DFT results

Zr3O3N2 (Cmcm) | DFT (r2SCAN) | elastic constant (C11) 303 GPa | elastic constant (C12) 144 GPa | elastic constant (C13) 126 GPa | elastic constant (C22) 317 GPa | elastic constant (C23) 90.6 GPa | elastic constant (C33) 314 GPa
PbCl3 (Pmmn) | r²SCAN+rVV10 | mean Bader charge (Pb) 1.37 e | mean Bader charge (Cl) -0.46 e
Y-Cu-Ga compound YCu4Ga (Cmmm) | DFT (r2SCAN) | nearest neighbours (Cu–Cu) 2.51 Å | nearest neighbours (Cu–Ga) 2.51 Å | nearest neighbours (Y–Cu) 2.87 Å
Tl2PuCl6 (C2/m) | r²SCAN+U | energy of formation -1.70 eV/atom